First-principles data

compound & space group & case & method & remark & substitution energy [eV] \\
\hline
ScCu5 & P6/mmm & Zn substituting for Cu (6-fold site), 1 in 30 & hybrid DFT (HSE06) & - & -0.20 \\
Fr2PtH2 & I4/mmm & Pd substituting for Pt, 1 in 5 & r2SCAN+rVV10 & - & 0.35 \\
Ag$_3$AsO$_4$ & P$\bar{4}$3n & cobalt-for-arsenic substitution, 1 out of 4 & BEEF-vdW & doubtful: it includes the strain energy of another functional's geometry & 3.36 \\
MgIn$_2$O$_4$ & Imma & copper-for-magnesium substitution, 1 out of 4 & hybrid DFT (HSE06) & doubtful: it includes the strain energy of another functional's geometry & 4.84 \\
palmierite-type Ba3Nb2O8 & R-3m & As substituting for Nb, 1 in 4 & DFT (r2SCAN) & doubtful: it includes the strain energy of another functional's geometry & 4.41 \\
IrAlF6 & R-3 & Ru substituting for Ir, 1 in 4 & DFT (r2SCAN) & - & -1.25 \\
Pb$_3$SnTe$_4$ & R$\bar{3}$m & selenium-for-tellurium substitution (next to 3 Pb and 3 Sn), 1 out of 16 & DFT (PBEsol) & - & -0.21 \\
In5S8 & I-4m2 & Ge substituting for In (4-fold site), 1 in 10 & DFT (PBEsol) & - & 0.41 \\
Ti4Ni4Ge3Si5 & Pm & Mn substituting for Ni (site 1 of 4), 1 in 8 & DFT (r2SCAN) & - & 0.87 \\
La$_4$Pt$_3$Ni & Pmm2 & gold-for-nickel substitution, 1 out of 4 & DFT (PBEsol) & - & -1.00 \\
In$_3$Ga$_3$B$_2$As$_8$ & Pm & silicon-for-indium substitution (site 1 of 3), 1 out of 6 & DFT-LDA & doubtful: it includes the strain energy of another functional's geometry & 0.67 \\
zincblende ZnS & F$\bar{4}$3m & lead-for-zinc substitution, 1 out of 16 & hybrid DFT (HSE06) & doubtful: it includes the strain energy of another functional's geometry & 2.11 \\